Q: What does GGA-PBEsol give for O₆Pb₂RuTi (Pm, No. 6) (remark: doubtful: it includes the strain energy of another functional's geometry)?
A: The ΔE_mix vs. P21/m PbRuO₃ and P21/m PbTiO₃ is 31.66 meV atom⁻¹.